DFT results

According to r2SCAN+rVV10, a C atom (in C4FeO4; bonded to O and Fe; one of 4 alike) of the adsorbed product of the step Fe(CO)5 → Fe(CO)4* + CO on α-cristobalite SiO2(101) with 4.9 single silanols per nm² (coverage 0.61 per nm²) (remark: the product may have lower forms) has a d_C-O of 1.16 Å, a d_C-Fe of 1.74 Å and a vertical offset Δz from the highest non-H atom of the pre-adsorption surface of 1.1 Å.
At the r2SCAN+rVV10 level, antipolar orthorhombic Pbca ZrO2 with a barium cation fraction of 6.25% and a compensating oxygen-vacancy concentration of 3.12% of O sites (in-plane lattice fixed to the polar phase's (111) plane at 0% biaxial strain, most stable orientation of this phase, one Zr30Ba2O62 special quasirandom structure) (remark: not checked against measurements) shows a smallest pseudocubic lattice constant of 5.033 Å, a median of the three pseudocubic lattice parameters of 5.155 Å and a longest pseudocubic lattice parameter of 5.314 Å.
According to PBEsol at r2SCAN's lattice, S on N's site next to a vacancy of Ga in wurtzite GaN [P63mc] (charge -2, Cs symmetry) has a mean S–Ga distance (defect S to 3 Ga neighbours) of 2.255 Å.
At the r2SCAN level, an In atom (with a share of the trapped electrons; neighbours O at 2.19, 2.25, 2.26 and 2.29 Å; nearest metal In at 2.95 Å; 4.56 Å from the defect) at an O vacancy holding one H (charge -1; as H on metal; the missing O was bonded to 3 In; nearest metals In at 1.8 Å, In at 2.1 Å, In at 2.4 Å, In at 3.4 Å and In at 3.6 Å) in a-InZnO (In:Zn = 5:1) (remark: such values missed their lab check, which had only other elements; a learned potential made the glass; it may ionize in a larger cell; metals trap two of the electrons, and in HSE06 such forms are almost never as stable as charge +1) shows a nuclear quadrupole interaction constant C_Q(¹¹⁵In) of -215 MHz and an asymmetry parameter η of the electric field gradient tensor of 0.22.
According to r2SCAN+rVV10, the etch step (*O)Si(OH)3 + H2O(g) → *OH + Si(OH)4(g) (H2O breaking the last Si-O back bond, with a neighbouring group of the surface as the proton's relay; once the site has reacted with 2 H2O) on amorphous Si2N2O with 1.7 NH2, 3.4 OH and 3.4 NH per nm² (at the Si that starts bonded to O at 1.62, O at 1.62, O at 1.63 and O at 1.63 Å, whose 1.62 Å bond breaks, 1.18 nm² cell) (remark: not checked against measurements; one patch of a glass that a learned potential made; one site of one small amorphous model; the surface is metastable, as it has a lower form) has an adsorption energy of the pre-reaction complex (negative if exothermic) of -0.56 eV and an energy of reaction for the most favourable site examined, with reactants and products at infinite separation of 0.88 eV.
According to PBE0-D3(BJ)//ωB97X-D3(BJ), the gas-phase reaction Rh(EtCp)(CO)2 + OH ⟶ Rh(cyclo[C(CHCH3)CHCHCHCH])(CO)2 + H2O, an abstraction (remark: the same calculation in ωB97M-V missed its lab check on transition metals' reaction enthalpies) has an enthalpy of reaction at 298 K of -127.9 kJ mol⁻¹.
According to r2SCAN + T-matrix and Boltzmann transport, Sc on Al's site in α-Al2O3 [R-3c] (charge -1, 1 unpaired electron, no free-carrier scattering, 1e20 defects/cm³, averaged over directions) (remark: this method missed its lab check on dopants that give free carriers; the defect's scattering is probably a little low; leaves out scattering by the defect's spin or reorientation) has a lattice thermal conductivity (LTC) at T = 200 K of 59.0 W m⁻¹ K⁻¹, a lattice thermal conductivity (LTC) at T = 400 K of 23.9 W m⁻¹ K⁻¹ and a lattice thermal conductivity (LTC) at T = 600 K of 15.8 W m⁻¹ K⁻¹.
According to r2SCAN, Mg migration by the vacancy mechanism in V2AlC [P63/mmc] (on Al's site, paired with a vacancy of Al) (remark: not checked against measurements; activation energies built on it missed their lab check) has an Em in the (001) plane of 0.92 eV and a peak energy of the highest impurity–vacancy exchange step, measured from the most strongly bound impurity–vacancy pair of 0.88 eV.
According to ωB97M-V//ωB97X-D3(BJ), the gas-phase protolysis PtF6 + CH3OH → Pt(CH3O)F5 + HF has an Eckart tunnelling correction κ for the highest-energy TS at 100 °C of 1, an Eckart tunnelling correction κ for the highest-energy TS at 200 °C of 1, an Eckart tunnelling correction κ for the highest-energy TS at 300 °C of 1 and an Eckart tunnelling correction κ for the highest-energy TS at 400 °C of 1.
According to HSE06 on r2SCAN geometries, a Ga atom (bonded to 4 O; 3.05 Å from the defect) at an O vacancy with one H 4.3 Å away (charge +1; as H on metal; the missing O was bonded to 3 Ga and 1 Zn; the metals nearest to the vacant site are Ga at 2.1 Å, Zn at 2.2 Å, Ga at 2.4 Å, Ga at 2.5 Å and Ga at 3.1 Å) in low-density a-InGaZnO4 (ρ = 5.53 g/cm³) (remark: such values missed their lab check; a learned potential made the glass; the structure isn't a minimum in HSE06) has a ⁷¹Ga quadrupolar coupling constant C_Q of 15.0 MHz.
According to r2SCAN on HSE06 geometries, a Ge dopant on a Hf site in hafnium orthosilicate [I41/amd, tetragonal] (charge +1, spin 1/2, about C1 symmetry, nucleus: O with 1 Si at 1.57 Å and 1 Hf at 2.08 Å, 2.56 Å from the atom with the most spin) (remark: in a test radical the isotropic part was over 25% off the all-electron value) has an a_iso(¹⁷O) of -16.2 MHz and a uniaxial hyperfine constant b of the oxygen-17 nucleus (A∥ = a + 2b) of -17.6 MHz.
According to r2SCAN with half a core hole, an O atom (of a hydroxyl; neighbours Ga at 1.90 Å (which has 5 O), Ga at 2.10 Å (6 O); H at 0.973 Å; 0.97 Å from the defect) at interstitial H (charge +1; as a hydroxyl; nearest metals Ga at 2.3 Å, Ga at 2.6 Å, Ga at 2.7 Å, Ga at 2.7 Å and Ga at 2.9 Å) in amorphous Ga2O3 (1 eV broadening, energy scale calibrated to ZnO's measured peak) (remark: not checked against measurements; a learned potential made the glass) has a peak absorption cross section at the oxygen K edge (1st peak out of 2) of 1.26 Mb and an O K-edge XAS peak cross-section (peak 2 of 2) of 1.43 Mb.